An O atom (bonded to 3 In and 1 Zn at 2.04 to 2.41 Å) in a-In–Ga–Zn–O with cation ratio In:Ga:Zn = 10:1:1 (quenched sample no. 3, free of defects) was studied in DFT-r2SCAN (remark: such values missed their lab check; a learned potential made the glass), where its nuclear quadrupole coupling constant C_Q of ¹⁷O equals -1.36 MHz and its η_Q equals 0.74.
Within ωB97M-V//ωB97X-D3(BJ), gaseous Ga(NEt2) (name: (diethylamido)gallium) is found to have a ΔE for cation relaxation from the neutral equilibrium structure of -0.48 eV.
Within DD-RSH-CAM, interstitial arsenic in zinc-blende GeSi (F-43m) is found to have an As–Ge nearest-neighbour bond length for charge +1 of 2.43 Å, an As–Ge nearest-neighbour bond length for charge 0 of 2.34 Å and an As–Si nearest-neighbour bond length for charge -1 of 2.22 Å.
Within transition-state theory on r²SCAN+rVV10, the reaction Ge-H* + GeH4 → Ge-GeH3* + H2 on H/Ge(100)-(2×1) at one H per dimer atom (1.28 nm² supercell, gas pressure 10 Pa) (remark: this method missed its lab check on sticking probabilities; other bonds change too) is found to have an Arrhenius activation energy at 250 °C, relative to the adsorbed state of 1.81 eV, a log10 of the forward prefactor in s⁻¹ at 250 °C, with the adsorbed state as the initial state of 12.1, a log10 of the rate constant from the adsorbed state in s⁻¹ at 250 °C of -5.3, a log10 of the rate constant of the reverse reaction in s⁻¹ at 250 °C of -10.7 and a lg of the reactive collision probability at the surface at 250 °C of -18.4.
Interstitial Ir in alpha-quartz SiO2 (P3221) (net spin 0 μB at charge -1 and 1 μB at charge -2, in a metastable form at charge -1) was studied in HISS (remark: such values missed their lab check), where its full width at half maximum of the emission band at 0 K for hole capture at charge -2 equals 0.57 eV.
an isolated neutral Ar–Y atom pair (lowest electronic state found, relative to the separated-atom limit) was studied in scalar-relativistic PBE0 (remark: not checked against measurements), where its interaction energy ΔE_int at 3.25 Å equals 0.113 eV and its interaction energy ΔE_int at 3.5 Å equals 0.063 eV.
Within harmonic transition-state theory on optB88-vdW//rev-vdW-DF2, dissociation of adsorbed CH3I into CH3* and I* on Al-terminated Al3Ti(110) (remark: the same calculation in rev-vdW-DF2 missed its lab check on barriers) is found to have a log10(k_f/s⁻¹) at 200 °C of 7.3, a log10(k_f/s⁻¹) at 300 °C of 8.2, a log10(k_f/s⁻¹) at 400 °C of 8.8, a log10 of the reverse rate constant in s⁻¹ at 300 °C, per site at unit coverages of -4.0 and a common logarithm of the reaction probability per molecule striking the surface from the gas at 300 °C of -2.9.
Within HSE06 ΔSCF on r²SCAN geometries, an O atom (neighbours Ga at 1.86 Å (which has 4 O), Zn at 1.95 Å (4 O), In at 2.09 Å (4 O)) in amorphous InGaZnO4 cooled from the melt at 270 K/ps (quenched sample no. 2, free of defects) (remark: not checked against measurements; a learned potential made the glass) is found to have an E_B(O 1s) − ⟨E_B(O 1s, defect-free film)⟩ of 0.59 eV.
oxygen vacancy in 2:1:1 amorphous In-Ga-Zn oxide (In:Ga:Zn cation ratio) (structure 1, 171 atoms per cell, E_F = E_C, μ = ½E(O2)) was studied in HISS (remark: a learned potential made the glass; not checked against measurements), where its site-minimum formation energy, charge 0 equals 2.80 eV.
A germanium substitutional on tantalum in ferroelectric LiTaO3 (μ_i = μ_i(pure element) for every species) was studied in rev-vdW-DF2 with HSE06 band edges (remark: not checked against measurements), where its E_form (E_F at midgap) equals 5.50 eV and its most stable charge state with the Fermi level at midgap equals -1 e.
Rh on Zr's site in monoclinic ZrO2 (P21/c) (net spin 1 μB at charge 0 and 0 μB at charge -1) was studied in DFT-HSE06 (remark: the host also self-traps holes; such values missed their lab check), where its full width at half maximum of the emission band at 0 K for hole capture at charge -1 equals 0.50 eV.
Within HISS, oxygen interstitial near the heterointerface of an amorphous HfO2 film on amorphous SiO2 (2.2 Å into the amorphous SiO2 from interface 2, bonded to 1 O + 1 Si at charge 0, bonded to 1 Hf + 1 Si at charge -2) (remark: one site in one model; includes a wider rearrangement of the stack; the defect moves or rebonds away from this site; not converged with the cell's size; the same calculation in HSE06 missed its lab check) is found to have a U_eff (q = -1) of -1.10 eV.
Within RPBE + transition-state theory with r²SCAN vibrations, cubic Al3Zr (Pm-3m) (at stoichiometry) (remark: the same calculation in r2SCAN missed its lab check on diffusion in compounds; a lower path may exist) is found to have an E_a of the formula-unit net-transport diffusivity (not tracer) at 300 °C of 2.27 eV, a log10 D of whole formula units (D in cm²/s, net transport, not tracer) at 100 °C of -31.8, a log10 D of whole formula units (D in cm²/s, net transport, not tracer) at 300 °C of -20.9 and a log10 D of whole formula units (D in cm²/s, net transport, not tracer) at 400 °C of -18.0.
hexagonal wurtzite Al0.75Sc0.25N having Mg on 12.5% of its cation sites and compensating vacancies on 4.17% of its N sites (fully relaxed, single Al30Sc12Mg6N46 SQS, single domain) was studied in DFT-r2SCAN (remark: not checked against measurements), where its elastic constant C11 equals 269 GPa, its elastic constant C12 equals 131 GPa, its elastic constant C13 equals 112 GPa, its elastic constant C33 equals 186 GPa and its elastic constant C44 equals 89 GPa.
Within optB88-vdW//rev-vdW-DF2, the reaction MoO2Br2(g) + CH3OH(g) → Mo(s) + HCHO(g) + O2(g) + 2 HBr(g) (remark: this method missed its lab check, putting depositions too far uphill) is found to have a ΔE_elec of reaction of 6.86 eV, a Gibbs free energy of reaction at 200 °C and 1 bar partial pressure of each gas of 5.31 eV, a Gibbs free energy of reaction at 300 °C and 1 bar partial pressure of each gas of 5.05 eV and a Gibbs free energy of reaction at 400 °C and 1 bar partial pressure of each gas of 4.80 eV.
Within ωB97M-V//PBE0-D3(BJ), the gas-phase reaction TiH(NEtMe)3 → Ti(NEtMe)2 + HNEtMe (remark: not checked against measurements; unsure, as CCSD(T) disagrees) is found to have a molar enthalpy of reaction, Δ_rH_m, at 298 K of 231.0 kJ/mol, a reaction Gibbs energy, Δ_rG, at T = 298 K and p = 1 bar of 169 kJ/mol, a reaction Gibbs energy, Δ_rG, at T = 500 K and p = 1 bar of 125 kJ/mol and a reaction Gibbs energy, Δ_rG, at T = 700 K and p = 1 bar of 82 kJ/mol.